Compound	Symmetry	Theory	Electron effective mass [electron masses]
BaPbSe2	P63/mmc	DFT-PBEsol	0.22
F6HfZn	#148	DFT-r2SCAN	0.57